crystal, space group, theory, result
Al3 Ba4 Bi1 K1 Zn2, P-6m2, r²SCAN, electron-phonon resistivity at 300 K 37 uOhm cm
Pd1 Zn1 Zr4, I422, r²SCAN, theoretical density 7.41 g/cc; formation energy with respect to competing phases 25 meV/atom; atomization energy per atom 5.06 eV atom⁻¹; DOS(E_F) 0.98 per eV per atom